Relaxed structures from a DFT study of an O vacancy near the interface of SiO2 on the polar faces of 4H-SiC

They can include metastable forms and reference structures, such as a clean host or a free molecule. Learned potentials proposed many of the starting structures, and made any amorphous part.

A reaction's end (C91H9O62Si120, charge +1), relaxed in r2SCAN:
282
Lattice="11.0972 0 0 -0.4268 11.089 0 -0.8096 0.6209 25.9901" pbc="T T T"
C 4.088 4.648 0.485
C 4.968 1.644 0.624
C 3.197 7.644 0.602
C 10.88 0.127 0.749
C 7.991 1.064 0.712
C 1.913 2.396 0.74
C 1.002 5.324 0.705
C 6.186 6.88 0.684
C 8.313 9.04 0.699
C 2.347 10.578 0.739
C 10.042 3.074 0.764
C 7.058 3.908 0.762
C 9.213 6.087 0.791
C 0.212 8.305 0.788
C 5.331 9.83 0.77
Si 3.654 2.909 1.216
Si 2.781 5.868 1.154
Si 6.626 2.192 1.336
Si 5.764 5.145 1.282
Si 7.882 7.334 1.345
Si 4.905 8.1 1.323
Si 1.921 8.834 1.329
Si 7.061 10.339 1.255
Si 1.486 0.678 1.369
Si 0.633 3.598 1.364
Si 8.764 4.337 1.372
Si -0.198 6.601 1.423
Si 10.014 9.515 1.373
Si 4.063 11.057 1.352
Si 9.66 1.385 1.476
C 3.64 2.908 3.146
C 2.771 5.856 3.11
C 1.488 0.68 3.247
C 6.614 2.163 3.222
C 0.638 3.623 3.244
C 8.755 4.37 3.246
C 5.747 5.123 3.182
C 7.895 7.329 3.224
C 4.896 8.082 3.204
C 1.925 8.817 3.217
C 7.054 10.324 3.177
C 4.054 11.048 3.229
C 9.621 1.401 3.312
C -0.203 6.584 3.276
C 10.021 9.533 3.251
Si 3.203 1.19 3.847
Si 5.327 3.397 3.832
Si 2.359 4.136 3.808
Si 7.455 5.604 3.846
Si 4.466 6.351 3.814
Si 1.515 7.083 3.841
Si 6.609 8.582 3.827
Si 6.189 0.44 3.851
Si 0.228 1.908 3.907
Si 8.317 2.644 3.878
Si 10.463 4.855 3.881
Si 9.6 7.815 3.881
Si 3.625 9.318 3.856
Si 0.638 10.037 3.872
Si 8.744 10.763 3.888
C 6.18 0.424 5.746
C 5.322 3.387 5.735
C 2.354 4.132 5.724
C 7.451 5.602 5.738
C 4.464 6.35 5.721
C 1.504 7.081 5.739
C 6.6 8.572 5.728
C 3.195 1.18 5.752
C 0.211 1.904 5.784
C 8.307 2.639 5.761
C 10.453 4.856 5.761
C 9.595 7.814 5.764
C 3.618 9.311 5.752
C 0.633 10.037 5.768
C 8.734 10.762 5.77
Si 1.491 0.675 6.398
Si 9.588 1.402 6.381
Si 6.594 2.144 6.372
Si 3.622 2.899 6.381
Si 0.649 3.635 6.376
Si 8.736 4.367 6.368
Si 5.738 5.117 6.357
Si 2.772 5.85 6.377
Si -0.207 6.584 6.367
Si 7.873 7.333 6.358
Si 4.893 8.073 6.367
Si 1.917 8.805 6.386
Si 10.019 9.539 6.394
Si 7.024 10.284 6.39
Si 4.046 11.033 6.386
C 8.732 4.361 8.248
C 5.727 5.115 8.244
C -0.211 6.585 8.246
C 7.862 7.336 8.237
C 1.481 0.674 8.292
C 9.579 1.396 8.256
C 6.582 2.131 8.259
C 3.615 2.889 8.286
C 0.646 3.631 8.258
C 2.761 5.845 8.28
C 4.887 8.068 8.266
C 1.909 8.801 8.28
C 10.013 9.54 8.281
C 7.014 10.284 8.286
C 4.035 11.025 8.287
Si 6.992 3.862 8.84
Si 9.162 6.117 8.828
Si 7.874 0.922 8.914
Si 4.882 1.655 8.941
Si 1.91 2.403 8.927
Si 10.039 3.111 8.851
Si 4.033 4.61 8.921
Si 1.053 5.349 8.911
Si 6.162 6.834 8.891
Si 3.188 7.569 8.918
Si 0.198 8.304 8.902
Si 8.296 9.049 8.902
Si 5.307 9.787 8.924
Si 2.331 10.526 8.919
Si -0.663 11.27 8.909
C 10.043 3.096 10.716
C 6.975 3.848 10.696
C 9.153 6.119 10.68
C 7.869 0.923 10.83
C 1.899 2.406 10.842
C 4.029 4.605 10.836
C 1.044 5.341 10.826
C 6.154 6.829 10.795
C 3.183 7.566 10.83
C 0.186 8.295 10.797
C 8.286 9.045 10.8
C 5.298 9.784 10.836
C 2.318 10.524 10.815
C -0.675 11.274 10.806
C 4.871 1.648 10.879
Si 8.723 4.354 11.111
Si 1.462 0.673 11.426
Si 5.761 5.09 11.402
Si -0.266 6.559 11.402
Si 7.871 7.298 11.393
Si 1.888 8.797 11.43
Si 10.003 9.541 11.399
Si 7.01 10.279 11.443
Si 9.578 1.426 11.454
Si 6.596 2.163 11.459
Si 3.59 2.895 11.513
Si 0.594 3.619 11.463
Si 2.755 5.841 11.462
Si 4.887 8.059 11.474
Si 4.008 10.998 11.494
C 8.723 4.335 12.838
C 1.457 0.667 13.296
C 5.798 5.074 13.291
C -0.3 6.528 13.308
C 7.882 7.267 13.294
C 1.862 8.79 13.314
C 9.996 9.552 13.272
C 7.002 10.274 13.336
C 9.566 1.449 13.439
C 6.603 2.17 13.402
C 0.547 3.618 13.426
C 2.767 5.852 13.374
C 4.894 8.05 13.433
C 3.997 10.977 13.432
C 3.562 2.908 13.494
Si 7.62 5.433 13.813
Si 8.339 2.876 13.894
Si 10.179 4.788 13.865
Si 4.535 6.289 13.943
Si 1.403 7.064 13.909
Si 9.578 7.807 13.851
Si 0.592 10.03 13.897
Si 8.71 10.775 13.93
Si 6.152 0.42 13.975
Si 3.136 1.136 14.009
Si 0.201 1.867 14.007
Si 5.329 3.404 13.981
Si 6.639 8.521 13.967
Si 2.227 4.19 14.053
Si 3.533 9.214 14.062
C 8.704 4.404 15.165
H 1.244 7.137 15.357
O 9.518 7.941 15.487
O 6.04 0.405 15.6
O 5.478 3.604 15.622
O 4.759 6.148 15.584
O 6.957 8.561 15.609
O 0.622 10.172 15.559
O 8.712 10.521 15.569
O 2.901 0.991 15.657
O 0.381 1.634 15.685
O 1.962 4.484 15.673
O 3.279 8.963 15.704
Si 8.459 9.005 16.113
Si 1.461 0.505 16.245
H 8.685 4.446 16.251
Si 5.146 4.892 16.543
H 10.341 1.706 17.068
Si 2.359 5.132 17.106
O 2.411 6.753 17.134
Si 3.06 8.234 17.145
Si 6.187 0.74 17.151
O 7.388 1.799 17.332
O 3.834 4.557 17.436
O 6.225 5.231 17.699
O 8.721 8.953 17.686
O 4.834 1.414 17.758
O 4.538 8.162 17.797
O 9.963 1.489 17.935
O 6.056 10.416 17.914
O 1.048 11.381 17.885
O 2.071 9.063 18.198
O 1.44 4.603 18.33
Si 8.569 2.141 18.378
O 8.708 3.755 18.535
O 8.86 6.457 18.714
Si 5.556 9.067 18.651
Si 8.387 7.988 18.926
Si 1.159 10.159 18.961
Si 4.443 2.185 19.123
O 2.875 2.554 19.197
O 6.79 8.152 19.166
Si 5.815 4.977 19.286
O 5.389 3.425 19.462
Si 8.641 5.049 19.507
Si 1.82 3.695 19.627
O 8.138 1.425 19.77
H 4.781 5.893 19.76
O 4.693 9.525 19.939
O 9.264 8.59 20.144
O 0.464 3.002 20.178
O 7.166 5.158 20.163
O 4.721 1.107 20.301
O 2.33 10.472 20.504
Si -0.808 9.726 20.628
O 9.742 4.872 20.672
Si 4.063 10.706 20.777
O 2.432 4.587 20.863
O 9.435 11.014 21.123
Si 8.736 1.127 21.233
Si -0.548 3.613 21.302
H 1.814 10.217 21.293
O 9.522 2.452 21.727
O 1.096 6.667 21.708
O 0.033 9.069 21.873
O 7.446 0.808 22.184
Si 1.673 5.213 22.164
O 4.628 10.605 22.264
O 0.403 4.22 22.486
Si 0.279 7.659 22.691
Si 5.714 11.519 23.1
O 10.012 6.902 23.172
O 2.556 5.482 23.488
O 5.26 1.586 23.761
O 1.217 7.952 23.971
O 8.895 4.509 24.072
O 4.185 3.719 24.211
O 3.981 8.235 24.248
O 2.675 1.602 24.334
O 9.79 2.06 24.306
O 5.095 6.027 24.283
O 6.706 8.281 24.256
O 2.404 10.148 24.289
O 8.756 10.39 24.312
O 0.035 11.282 24.304
Si 9.633 5.944 24.44
O 6.22 10.697 24.368
Si 3.715 5.185 24.596
Si 4.133 2.219 24.728
Si 5.354 7.541 24.809
Si 2.486 8.595 24.751
Si 7.373 9.679 24.848
Si 1.532 11.354 24.895
Si 9.665 11.655 24.88
Si 8.831 3.166 25.027
O 7.467 2.186 25.299
O -0.053 5.731 25.253
O 8.579 6.808 25.328
H 1.019 3.026 25.635
H 6.277 4.514 25.657
H -0.625 8.881 25.683
H 4.482 10.459 25.669

A reaction's end (C91H9O62Si120, charge +1), relaxed in r2SCAN:
282
Lattice="11.0972 0 0 -0.4268 11.089 0 -0.8096 0.6209 25.9901" pbc="T T T"
C 4.072 4.637 0.483
C 4.949 1.634 0.61
C 3.186 7.626 0.618
C 10.873 0.103 0.738
C 7.982 1.041 0.709
C 1.901 2.381 0.739
C 0.987 5.307 0.709
C 6.173 6.861 0.682
C 8.294 9.027 0.682
C 2.326 10.559 0.732
C 10.034 3.054 0.761
C 7.047 3.889 0.755
C 9.195 6.065 0.8
C 0.196 8.284 0.791
C 5.319 9.814 0.765
Si 3.641 2.897 1.214
Si 2.768 5.851 1.164
Si 6.613 2.173 1.324
Si 5.752 5.127 1.28
Si 7.867 7.32 1.343
Si 4.897 8.085 1.327
Si 1.906 8.816 1.335
Si 7.049 10.321 1.257
Si 4.05 11.045 1.341
Si 1.475 0.663 1.368
Si 0.623 3.581 1.368
Si 8.75 4.315 1.377
Si -0.214 6.582 1.428
Si 9.997 9.494 1.369
Si 9.649 1.365 1.475
C 3.631 2.896 3.143
C 2.761 5.842 3.113
C 1.479 0.666 3.244
C 6.605 2.147 3.213
C 0.63 3.609 3.245
C 8.746 4.353 3.247
C 5.738 5.109 3.179
C 7.885 7.318 3.221
C 4.889 8.07 3.205
C 1.915 8.804 3.218
C 10.01 9.52 3.246
C 7.045 10.31 3.176
C 4.043 11.035 3.22
C 9.614 1.385 3.31
C -0.213 6.569 3.277
Si 6.18 0.427 3.848
Si 3.195 1.177 3.845
Si 5.32 3.383 3.83
Si 2.352 4.123 3.812
Si 7.447 5.591 3.845
Si 4.459 6.338 3.816
Si 1.505 7.07 3.844
Si 6.601 8.569 3.83
Si 0.22 1.895 3.909
Si 8.307 2.629 3.877
Si 10.454 4.841 3.884
Si 9.59 7.802 3.882
Si 3.616 9.306 3.856
Si 0.628 10.025 3.873
Si 8.735 10.75 3.889
C 6.174 0.414 5.742
C 3.189 1.17 5.749
C 5.318 3.377 5.732
C 2.349 4.122 5.724
C 7.447 5.593 5.736
C 4.459 6.34 5.72
C 1.499 7.071 5.74
C 6.595 8.563 5.728
C 0.206 1.895 5.784
C 8.302 2.628 5.758
C 10.448 4.846 5.762
C 9.59 7.805 5.763
C 3.613 9.302 5.75
C 0.627 10.027 5.766
C 8.729 10.753 5.769
Si 1.487 0.666 6.4
Si 9.584 1.393 6.382
Si 6.59 2.135 6.373
Si 3.618 2.89 6.382
Si 0.645 3.626 6.378
Si 8.732 4.357 6.369
Si 5.734 5.108 6.357
Si 2.768 5.841 6.379
Si -0.212 6.576 6.37
Si 7.869 7.324 6.36
Si 4.889 8.065 6.368
Si 1.912 8.796 6.387
Si 10.015 9.53 6.396
Si 7.019 10.276 6.391
Si 4.041 11.024 6.387
C 8.731 4.356 8.247
C 5.726 5.109 8.243
C -0.212 6.58 8.247
C 7.862 7.33 8.237
C 1.48 0.668 8.291
C 9.578 1.39 8.256
C 6.581 2.125 8.258
C 3.614 2.883 8.285
C 0.646 3.625 8.258
C 2.76 5.84 8.28
C 4.886 8.063 8.265
C 1.908 8.796 8.279
C 10.012 9.534 8.282
C 7.014 10.279 8.285
C 4.034 11.019 8.286
Si 6.992 3.856 8.841
Si 9.162 6.112 8.83
Si 7.874 0.917 8.916
Si 4.882 1.65 8.943
Si 1.91 2.398 8.93
Si 10.039 3.106 8.853
Si 4.033 4.605 8.922
Si 1.053 5.344 8.914
Si 6.162 6.83 8.892
Si 3.188 7.564 8.92
Si 0.199 8.299 8.905
Si 8.295 9.045 8.905
Si 5.307 9.783 8.925
Si 2.331 10.521 8.922
Si -0.663 11.265 8.911
C 10.047 3.095 10.716
C 6.979 3.847 10.694
C 9.157 6.118 10.681
C 7.873 0.922 10.83
C 1.903 2.404 10.842
C 4.032 4.604 10.834
C 1.047 5.339 10.827
C 6.158 6.828 10.794
C 3.187 7.565 10.83
C 0.191 8.293 10.8
C 8.29 9.044 10.801
C 5.301 9.783 10.835
C 2.321 10.522 10.817
C -0.671 11.273 10.806
C 4.875 1.647 10.878
Si 8.727 4.353 11.112
Si 1.467 0.672 11.429
Si 5.765 5.09 11.401
Si -0.262 6.559 11.407
Si 7.875 7.298 11.396
Si 1.893 8.796 11.436
Si 10.008 9.541 11.403
Si 7.013 10.279 11.446
Si 9.582 1.426 11.457
Si 6.6 2.162 11.46
Si 3.594 2.894 11.516
Si 0.598 3.618 11.468
Si 2.759 5.84 11.464
Si 4.892 8.059 11.476
Si 4.013 10.996 11.498
C 8.73 4.337 12.838
C 1.465 0.67 13.296
C 5.805 5.077 13.287
C -0.293 6.531 13.313
C 7.889 7.269 13.297
C 1.871 8.792 13.32
C 10.004 9.555 13.274
C 7.008 10.279 13.337
C 9.575 1.453 13.437
C 6.61 2.174 13.399
C 0.556 3.619 13.431
C 2.775 5.855 13.372
C 4.904 8.054 13.43
C 4.005 10.979 13.432
C 3.57 2.911 13.495
Si 7.626 5.436 13.812
Si 8.346 2.878 13.894
Si 10.186 4.79 13.868
Si 4.543 6.295 13.939
Si 1.413 7.066 13.916
Si 9.585 7.811 13.856
Si 0.601 10.034 13.906
Si 8.717 10.781 13.928
Si 6.158 0.426 13.981
Si 3.144 1.137 14.011
Si 0.211 1.867 14.016
Si 5.338 3.408 13.981
Si 6.648 8.526 13.973
Si 2.238 4.194 14.056
Si 3.544 9.216 14.071
C 8.709 4.406 15.163
H 1.26 7.134 15.365
O 9.524 7.951 15.491
O 6.048 0.428 15.604
O 5.5 3.619 15.619
O 4.774 6.16 15.575
O 6.971 8.574 15.612
O 0.635 10.179 15.563
O 8.722 10.537 15.565
O 2.913 0.995 15.654
O 0.393 1.633 15.69
O 1.983 4.498 15.675
O 3.312 8.966 15.709
Si 8.472 9.024 16.116
H 8.689 4.45 16.249
Si 1.479 0.506 16.264
Si 5.169 4.909 16.538
H 10.37 1.716 17.091
Si 2.39 5.152 17.104
O 2.458 6.768 17.14
Si 6.202 0.773 17.156
Si 3.093 8.262 17.17
O 7.413 1.833 17.313
O 3.862 4.567 17.433
O 6.253 5.279 17.68
O 8.753 9.001 17.686
O 4.859 1.466 17.762
O 4.577 8.205 17.826
O 6.084 10.455 17.919
O 1.089 11.418 17.893
O 9.98 1.528 17.96
O 2.081 9.083 18.18
O 1.463 4.614 18.322
Si 8.579 2.187 18.368
O 8.723 3.804 18.518
O 8.906 6.511 18.717
Si 5.588 9.118 18.69
Si 8.442 8.043 18.936
Si 1.382 10.276 19.043
Si 4.501 2.227 19.148
O 6.851 8.219 19.199
O 2.932 2.605 19.252
Si 5.844 5.039 19.27
O 5.434 3.489 19.451
Si 8.665 5.098 19.49
Si 1.848 3.729 19.631
H 4.81 5.956 19.739
O 8.133 1.493 19.767
O 4.76 9.58 19.986
O 7.194 5.228 20.149
O 9.386 8.637 20.131
O 0.497 3.033 20.197
O 4.855 1.173 20.315
O 2.386 10.643 20.299
Si -0.749 9.876 20.494
O 9.765 4.908 20.657
Si 3.988 10.774 20.718
O 2.421 4.685 20.849
O 9.437 11.077 21.107
Si 8.713 1.185 21.23
Si -0.537 3.648 21.294
O 9.522 2.499 21.734
O 1.047 6.756 21.717
Si 1.663 5.283 22.149
O -0.125 9.185 22.089
O 7.431 0.84 22.182
O 4.529 10.679 22.244
O 0.401 4.286 22.482
Si 0.226 7.624 22.781
H -0.08 9.891 22.786
Si 5.66 11.531 23.056
O 9.956 6.874 23.194
O 2.539 5.576 23.475
O 5.267 1.616 23.787
O 1.142 7.973 24.042
O 8.885 4.463 24.065
O 4.05 3.705 24.171
O 3.95 8.172 24.249
O 2.642 1.563 24.324
O 9.826 2.031 24.304
O 5.093 5.984 24.291
O 6.684 8.257 24.252
O 2.406 10.112 24.306
O 8.732 10.367 24.294
O 6.183 10.674 24.308
O 0.016 11.161 24.257
Si 9.596 5.896 24.461
Si 3.679 5.189 24.586
Si 4.093 2.211 24.712
Si 5.341 7.506 24.808
Si 2.478 8.569 24.779
Si 7.329 9.672 24.825
Si 1.522 11.314 24.89
Si 9.652 11.617 24.874
Si 8.84 3.124 25.026
O 7.493 2.132 25.295
O -0.076 5.714 25.254
O 8.537 6.758 25.334
H 1.008 3.013 25.633
H 6.272 4.501 25.65
H -0.64 8.854 25.687
H 4.482 10.443 25.662

A reaction's end (C91H9O62Si120, charge +1), relaxed in r2SCAN:
282
Lattice="11.0972 0 0 -0.4268 11.089 0 -0.8096 0.6209 25.9901" pbc="T T T"
C 4.083 4.645 0.488
C 4.961 1.641 0.622
C 3.191 7.64 0.608
C 10.871 0.126 0.746
C 7.983 1.059 0.716
C 1.907 2.394 0.741
C 0.995 5.321 0.703
C 6.18 6.876 0.684
C 8.299 9.042 0.69
C 2.337 10.577 0.74
C 10.035 3.071 0.763
C 7.053 3.905 0.762
C 9.206 6.084 0.792
C 0.204 8.304 0.787
C 5.324 9.827 0.771
Si 3.649 2.905 1.216
Si 2.776 5.865 1.156
Si 6.618 2.188 1.335
Si 5.758 5.142 1.284
Si 7.874 7.334 1.341
Si 4.899 8.098 1.324
Si 1.915 8.834 1.329
Si 7.053 10.337 1.259
Si 4.055 11.055 1.35
Si 1.479 0.676 1.369
Si 0.627 3.595 1.363
Si 8.757 4.334 1.373
Si -0.205 6.6 1.421
Si 10.004 9.514 1.368
Si 9.652 1.382 1.477
C 3.636 2.906 3.147
C 2.766 5.853 3.111
C 1.483 0.679 3.248
C 6.609 2.161 3.222
C 0.634 3.622 3.243
C 8.75 4.368 3.247
C 5.742 5.121 3.183
C 7.89 7.329 3.222
C 4.892 8.081 3.206
C 1.92 8.816 3.218
C 10.015 9.532 3.248
C 7.049 10.322 3.179
C 4.049 11.046 3.229
C 9.616 1.4 3.313
C -0.208 6.582 3.274
Si 3.198 1.187 3.847
Si 5.323 3.395 3.832
Si 2.355 4.134 3.808
Si 7.451 5.603 3.845
Si 4.462 6.349 3.815
Si 1.51 7.081 3.841
Si 6.605 8.58 3.828
Si 6.184 0.439 3.852
Si 0.224 1.907 3.908
Si 8.312 2.643 3.879
Si 10.459 4.854 3.881
Si 9.595 7.814 3.88
Si 3.62 9.316 3.856
Si 0.633 10.036 3.871
Si 8.74 10.762 3.888
C 6.177 0.423 5.747
C 5.32 3.386 5.736
C 2.351 4.131 5.725
C 7.45 5.601 5.739
C 4.461 6.349 5.722
C 1.501 7.079 5.74
C 6.598 8.571 5.729
C 3.192 1.179 5.753
C 0.209 1.904 5.785
C 8.305 2.638 5.762
C 10.451 4.855 5.762
C 9.592 7.813 5.763
C 3.615 9.31 5.753
C 0.63 10.036 5.768
C 8.732 10.762 5.771
Si 1.489 0.675 6.399
Si 9.586 1.402 6.381
Si 6.592 2.143 6.373
Si 3.62 2.898 6.382
Si 0.647 3.634 6.376
Si 8.734 4.367 6.368
Si 5.736 5.116 6.357
Si 2.77 5.849 6.377
Si -0.209 6.584 6.368
Si 7.871 7.333 6.359
Si 4.891 8.072 6.367
Si 1.915 8.804 6.386
Si 10.017 9.538 6.394
Si 7.022 10.284 6.391
Si 4.044 11.032 6.386
C 8.732 4.361 8.249
C 5.727 5.115 8.245
C -0.211 6.585 8.248
C 7.863 7.336 8.239
C 1.481 0.674 8.292
C 9.579 1.396 8.258
C 6.582 2.131 8.26
C 3.615 2.889 8.286
C 0.646 3.631 8.259
C 2.761 5.845 8.281
C 4.888 8.068 8.267
C 1.909 8.801 8.28
C 10.013 9.539 8.282
C 7.015 10.284 8.287
C 4.035 11.024 8.288
Si 6.992 3.861 8.841
Si 9.162 6.117 8.83
Si 7.874 0.921 8.916
Si 4.883 1.655 8.941
Si 1.91 2.403 8.928
Si 10.04 3.111 8.852
Si 4.034 4.61 8.921
Si 1.053 5.349 8.912
Si 6.163 6.834 8.892
Si 3.189 7.569 8.919
Si 0.198 8.304 8.903
Si 8.296 9.049 8.904
Si 5.308 9.787 8.925
Si 2.331 10.526 8.919
Si -0.663 11.27 8.91
C 10.045 3.097 10.717
C 6.978 3.849 10.697
C 9.155 6.12 10.683
C 7.872 0.923 10.832
C 1.901 2.406 10.842
C 4.031 4.606 10.836
C 1.046 5.341 10.828
C 6.158 6.83 10.797
C 3.186 7.567 10.832
C 0.188 8.295 10.799
C 8.289 9.045 10.803
C 5.301 9.785 10.837
C 2.319 10.524 10.815
C -0.673 11.275 10.808
C 4.874 1.649 10.879
Si 8.726 4.355 11.113
Si 1.465 0.673 11.426
Si 5.763 5.091 11.402
Si -0.264 6.56 11.404
Si 7.874 7.299 11.397
Si 1.89 8.798 11.431
Si 10.006 9.542 11.401
Si 7.013 10.279 11.446
Si 9.581 1.427 11.455
Si 6.598 2.163 11.46
Si 3.593 2.896 11.514
Si 0.597 3.619 11.465
Si 2.758 5.841 11.464
Si 4.892 8.061 11.476
Si 4.01 10.998 11.493
C 8.727 4.336 12.839
C 1.462 0.669 13.295
C 5.802 5.075 13.291
C -0.296 6.529 13.312
C 7.888 7.269 13.304
C 1.866 8.79 13.314
C 10 9.554 13.277
C 7.008 10.276 13.342
C 9.572 1.453 13.44
C 6.607 2.17 13.403
C 0.553 3.618 13.43
C 2.772 5.852 13.376
C 4.902 8.053 13.436
C 3.999 10.976 13.427
C 3.568 2.908 13.494
Si 7.624 5.433 13.814
Si 8.343 2.876 13.895
Si 10.184 4.788 13.866
Si 4.539 6.292 13.942
Si 1.408 7.065 13.911
Si 9.586 7.809 13.855
Si 0.599 10.033 13.901
Si 8.717 10.782 13.93
Si 6.152 0.42 13.973
Si 3.141 1.135 14.008
Si 0.209 1.867 14.014
Si 5.333 3.405 13.982
Si 6.648 8.524 13.977
Si 2.235 4.188 14.055
Si 3.536 9.213 14.063
C 8.708 4.404 15.165
H 1.247 7.136 15.358
O 9.533 7.951 15.497
O 6.03 0.394 15.595
O 5.491 3.613 15.622
O 4.768 6.158 15.581
O 6.982 8.57 15.625
O 0.629 10.176 15.559
O 8.728 10.539 15.577
O 2.91 0.989 15.652
O 0.39 1.631 15.689
O 1.979 4.47 15.678
O 3.284 8.953 15.699
Si 8.484 9.026 16.112
Si 1.475 0.502 16.259
H 8.688 4.442 16.251
Si 5.158 4.903 16.538
Si 6.185 0.731 17.145
H 10.365 1.687 17.075
Si 2.373 5.122 17.11
O 2.412 6.739 17.127
Si 3.036 8.234 17.144
O 7.403 1.778 17.301
O 3.855 4.564 17.441
O 6.242 5.268 17.688
O 8.767 8.967 17.704
O 4.847 1.417 17.76
O 4.513 8.172 17.811
O 9.973 1.476 17.938
O 6.066 10.403 17.899
O 1.079 11.406 17.888
O 2.026 9.05 18.157
O 1.461 4.583 18.337
Si 8.57 2.117 18.358
O 8.7 3.738 18.512
O 8.892 6.44 18.708
Si 5.524 9.083 18.659
Si 8.336 7.936 18.834
Si 1.365 10.255 19.026
Si 4.49 2.182 19.143
O 6.774 8.123 19.123
O 2.923 2.559 19.229
Si 5.821 4.999 19.27
O 5.429 3.445 19.433
Si 8.645 5.013 19.491
Si 1.845 3.68 19.638
O 8.123 1.421 19.751
H 4.791 5.909 19.758
O 4.752 9.543 19.981
O 7.18 5.194 20.146
O 0.481 2.987 20.179
O 9.224 8.547 20.182
O 4.847 1.135 20.314
O 2.381 10.609 20.272
Si -0.645 9.848 20.612
O 9.746 4.852 20.657
Si 3.975 10.737 20.721
O 2.433 4.588 20.876
H 9.135 7.994 20.98
O 9.404 10.992 21.079
Si 8.702 1.116 21.218
Si -0.541 3.587 21.297
O 9.514 2.432 21.709
O 1.083 6.659 21.723
O -0.105 9.003 21.891
O 7.416 0.779 22.159
Si 1.668 5.204 22.173
O 4.522 10.632 22.239
O 0.393 4.209 22.484
Si 0.278 7.646 22.716
Si 5.649 11.495 23.054
O 9.992 6.878 23.16
O 2.541 5.48 23.501
O 5.261 1.588 23.763
O 1.199 7.957 23.991
O 8.882 4.496 24.068
O 4.171 3.714 24.209
O 3.972 8.218 24.25
O 2.663 1.601 24.337
O 9.788 2.057 24.3
O 5.091 6.017 24.284
O 6.705 8.266 24.254
O 2.409 10.145 24.316
O 8.731 10.399 24.304
O 6.178 10.666 24.318
O 0.023 11.267 24.305
Si 9.62 5.925 24.445
Si 3.708 5.18 24.601
Si 4.125 2.212 24.722
Si 5.347 7.533 24.809
Si 2.484 8.595 24.759
Si 7.345 9.686 24.835
Si 1.523 11.35 24.892
Si 9.655 11.651 24.877
Si 8.823 3.154 25.028
O -0.061 5.727 25.248
O 7.467 2.169 25.302
O 8.57 6.795 25.327
H 1.015 3.022 25.635
H 6.271 4.511 25.658
H -0.629 8.88 25.682
H 4.479 10.458 25.67
